Crystal	Symmetry	System	Theory	Remark	Result
OH-terminated amorphous TiO₂ (4.1 OH nm⁻²)	-	reaction O-[C6H11]* + Hf(NMe2)4 → O-Hf(NMe2)3* + [C6H11]NMe2 (Hf(NMe2)4 = tetrakis(dimethylamido)hafnium) at a full inhibitor layer of 3-hexyne (bound by hexyne + H* → C6H11*; 2.7 per nm²), less one molecule per cell,, 1.46 nm² slab cell, gas phase at 10 Pa	transition-state theory on optB88-vdW//r²SCAN+rVV10	not checked against measurements; one patch of a glass that a learned potential made; with estimated vibrations	log10 of the surface reaction rate constant relative to the adsorbed state, k in s⁻¹, T = 250 °C 4.0
NH₂ adsorbate on a bare m-ZrO₂(-111) slab	-	adsorbed without dissociation, 0.75/nm²	rev-vdW-DF2//r²SCAN+rVV10	not checked against measurements	energy of adsorption, negative when adsorption is favorable -1.24 eV
monoclinic HfO₂ (P21/c) (010) surface	-	bare, lowest termination found	r²SCAN+rVV10	not checked against measurements	surface energy 1.82 J/m²
cristobalite-like germanium diselenide	I-42d	Oᵢ defect	hybrid DFT (HSE06)	the guest may have taken a host atom's site	shortest O–Ge separation, defect charge 0 1.80 Å
neutral K atom interacting with a neutral Sb atom in vacuum	-	collision: head-on, energy: CM frame, electronic state: lowest found	scalar-relativistic MP2	not checked against measurements	distance of closest approach at 1000 eV 0.602 Å; distance of closest approach at 3000 eV 0.4074 Å
4H-silicon carbide	-	B_C–N_C center, 4H polytype, charge +1, spin 1/2, on the hexagonal site of C and the quasi-cubic site of C, about C1 symmetry, nucleus: N with 4 Si at 1.89 to 1.91 Å, part of the defect, 3.09 Å from the atom with the most spin	hybrid DFT (HSE06)	-	isotropic hyperfine parameter A_iso of ¹⁴N -0.20 MHz; dipolar hyperfine coupling T of ¹⁴N (A∥ = A_iso + 2T) 0.33 MHz; C_Q(¹⁴N) -0.30 MHz; EFG asymmetry (V_xx − V_yy)/V_zz 0.72; net unpaired spin inside the atomic Voronoi polyhedron 0.004 electrons; spin-up minus spin-down p occupation in the atom's PAW sphere 0.003 electrons
the gas-phase reaction Zn(hmds)2 → Zn(hmds) + hmds	-	hmds: bis(trimethylsilyl)amido	a collision-limit estimate on r²SCAN-D4//PBE0-D3(BJ)	not checked against measurements	log10 of an upper bound on the high-pressure rate constant in s⁻¹ at 200 °C -20.9; log10 of an upper bound on the high-pressure rate constant in s⁻¹ at 300 °C -13.5; log10 of an upper bound on the high-pressure rate constant in s⁻¹ at 400 °C -8.3
gas-phase reaction AlH2(nPr) → AlH3 + propene	-	-	ωB97M-V//PBE0-D3(BJ)	not checked against measurements	ΔH(298 K) of reaction 111.2 kJ mol⁻¹; Gibbs free energy change of the reaction at 298 K and 1 bar 71 kJ mol⁻¹; Gibbs free energy change of the reaction at 500 K and 1 bar 43 kJ mol⁻¹; Gibbs free energy change of the reaction at 700 K and 1 bar 15 kJ mol⁻¹
fluorite-type cobalt disilicide	-	diffusion of interstitial O, path: the lowest for long-range travel	DFT-PBEsol	not checked against measurements	diffusion energy barrier 0.89 eV; pressure derivative of the migration barrier, dE_m/dP -0.1 Å3; biaxial strain sensitivity of the activation energy for migration, (001) plane, tension positive, signed minimum over orientations -11 meV/%; dE_m/dε for in-plane biaxial strain, (001) plane (ε > 0 in tension, max. over orientations) 25 meV/%; (∂E_m/∂ε)_min over orientations, uniaxial stress along [100], tension positive -14 meV/%; max. dE_m/dε over orientations (uniaxial stress ∥ [100], tensile ε > 0) 8 meV/%
free-standing (01-11) film of 6 cation layers cut from hexagonal (P-3m1) La2O3	-	orientation referred to a 3.9 Å × 3.9 Å × 6.1 Å cell, in-plane strain ε_xx = ε_yy = -2%, uncovered faces	r²SCAN+rVV10	not checked against measurements	mean bond distance from surface O to its 3 nearest-neighbor cations 2.33 Å; ⟨q_Bader⟩ of surface O_3c -1.36 e; mean bond distance from surface O to its 4 nearest-neighbor cations 2.34 Å; ⟨q_Bader⟩ of surface O_4c -1.34 e; mean bond distance from surface O to its 5 nearest-neighbor cations 2.66 Å; ⟨q_Bader⟩ of surface O_5c -1.44 e
Si-doped ZnO (P63mc, 2.78% of Zn sites substituted, 1.2×10²¹ cm⁻³)	-	neutral dopants on a regular lattice, r2SCAN cell of the dopant-free crystal, SOC off	LAK on r²SCAN geometries	the same calculation in HSE06 missed its lab check	calculated ΔE_g (undoped host, same electron density, jellium background) -0.022 eV; optical band gap widening (undoped host, same electron concentration, jellium background) 1.842 eV; optical mass of the pristine host at the same free-electron density with compensating jellium 0.561 m₀; unscreened free-carrier plasma energy of the undoped crystal with as many electrons and a uniform neutralising background 2.41 eV
*AlH(CH₃)F → *Al(CH₃)F + *H on the Al/Rh-terminated RhAl(110) facet	-	-	rev-vdW-DF2	-	TS Al···H distance (bond cleavage) 2.68 Å; rigid-slab imaginary frequency at the first-order saddle point, given as a positive number 278 cm⁻¹; q_Bader(ads) at the TS 0.12 e; ZPE difference between transition state and initial state -0.05 eV
cubic tantalum monocarbide	Fm-3m	vacancy-mediated migration of Si, occupying the Ta lattice site, associated with a missing Ta atom	optB86b-vdW on r²SCAN geometries	not checked against measurements	E_b(solute–vacancy), with E_b > 0 for attraction 0.09 eV
the gas-phase dissociative electron attachment e⁻ + CH3CF3 → CF3CH2 + H⁻	-	parent molecule: 1,1,1-trifluoroethane	ωB97M-V//ωB97X-D3(BJ)	not checked against measurements	thermochemical threshold at 0 K 3.73 eV
bare C54-TiSi2(001)	-	C atom (in C8H21N2Si; bonded to N and 3 C; one of 2 alike) of reacted SiH2(NHtBu)2 (split into C8H21N2Si (on Si and Ti) and H (on Si)), coverage 0.64 per nm²	RPBE ΔSCF on r²SCAN+rVV10 geometries	its lab check passed, but had no case like this; the thin slab distorts; the surface is metastable, as it has a lower form; other products may be lower; the hole is probably overscreened in this small cell	C 1s binding energy (referenced to the Fermi level, calibrated to one measured line) 286.78 eV
one Al atom on free-standing monolayer 1H-MoS2 with one S vacancy in the upper face, at 2% biaxial tension	-	where it lands from above	r²SCAN+rVV10	-	Bader charge of Al 0.74 e; Al magnetic moment (Hirshfeld) 0.85 Bohr magnetons; net spin magnetization 3 Bohr magnetons; shortest Al–Mo distance d_min 2.77 Å
AlH(CH₃)₂(a) → AlH(CH₃)(a) + CH₃(a), θ-CuAl₂(001), Al termination	-	-	harmonic transition-state theory on optB88-vdW//rev-vdW-DF2	the same calculation in rev-vdW-DF2 missed its lab check on barriers	log10 of the forward rate constant in s⁻¹ at 200 °C 9.1; log10 of the forward rate constant in s⁻¹ at 300 °C 9.5; log10 of the forward rate constant in s⁻¹ at 400 °C 9.8; common logarithm of the rate constant of the back reaction in s⁻¹ per site, at 300 °C and unit coverages 8.3; log10 γ at 300 °C, γ = reaction probability per gas-surface collision 0.0
the reaction CH3CH(CH3)NC(CH3)NC(CH3)2O* → CH3CH(CH3)NC(CH3)NC(CH3)CH3* + O* on Cu(111)	-	-	RPBE//rev-vdW-DF2	not checked against measurements	reaction energy at infinite separation of the adsorbed species 0.94 eV
OH-terminated amorphous Al₂O₃ (7.2 OH nm⁻²)	-	reaction Ru(PhEt)(Et-chd) → Ru(PhEt)* + Et-chd (Ru(PhEt)(Et-chd) = (1-ethyl-1,4-cyclohexadiene)(ethylbenzene)ruthenium), 1.11 nm² supercell	optB88-vdW//r²SCAN+rVV10	r2SCAN+rVV10 missed its lab check on barriers; a lower path may exist; from a constrained structure, not a true saddle; one patch of a glass that a learned potential made; the slab has a lower form	activation energy from the adsorbed state 2.50 eV; E_TS relative to the separated reactants 1.07 eV
OH-terminated amorphous SiO₂ (4.1 OH nm⁻²)	-	reaction O-H* + HfCp(NMe2)3 → O-Hf(C5H5)(NMe2)2* + HNMe2 (HfCp(NMe2)3 = (cyclopentadienyl)tris(dimethylamido)hafnium) at a full inhibitor layer of pivalic acid (bound by tBuCOOH + OH* → C5H9O2* + H2O; 2.8 per nm²), 1.45 nm² supercell	r²SCAN+rVV10	a spectator ligand has slipped on or left its metal; one patch of a glass that a learned potential made; the slab has a lower form	atoms-in-molecules (AIM) charge of the reacting O atom at the transition state -1.59 e; atoms-in-molecules (AIM) charge of the reacting H atom at the transition state 0.46 e; atoms-in-molecules (AIM) charge of the reacting Hf atom at the transition state 2.45 e; atoms-in-molecules (AIM) charge of the reacting N atom at the transition state -1.17 e
gaseous Mo(MeCp)(CO)2(NO)	-	-	PBE0-D3(BJ)	-	min. d(Mo-C) (central atom–ligand) 1.977 Å; largest Mo-C separation between central Mo and a ligand C 2.391 Å; Mo-N bond distance, center to ligand 1.800 Å; q_IAO of the central Mo 0.60 e; q_Bader(Mo), central atom 1.43 e
lanthanum-doped wurtzite GaN (16.7% of cation sites)	-	uniform switching path through layered-hexagonal, (0001) film, ε_biax = -2%, one quasirandom Ga₄₀La₈N₄₈ cell	DFT (LDA)	not checked against measurements	energy barrier for polarization reversal 473.8 meV per formula unit; energy offset of the reversed-polarization state from the starting state, without dopant migration 11.6 meV per formula unit; P_s along c (ΔP/2) 131.4 μC/cm2
amorphous In2O3	-	O atom (bonded to 3 In; 3.83 Å from the defect) (the higher in coupling of 2 such) at an O vacancy (charge +2; the missing O was bonded to 3 In; nearest metals In at 2.4 Å, In at 2.6 Å, In at 2.8 Å, In at 3.8 Å and In at 3.9 Å)	DFT (r2SCAN)	such values missed their lab check; a learned potential made the glass	NQCC C_Q for ¹⁷O 5.45 MHz; electric-field-gradient (EFG) asymmetry η 0.32
Si-O bond-breaking step in wet etching of low-k SiCOH (modeled by the Si(OSiH₃)₂(CH₃)-OSiH₃ cluster) by HF in water	-	1 M etchant, 3 more waters treated explicitly, associative channel	ωB97M-V/C-PCM//B3LYP-D4	this method missed its lab check; the change with temperature is unreliable	common logarithm of the transition-state theory (TST) rate per bond per second in 1 molar etchant at 80 °C -1.4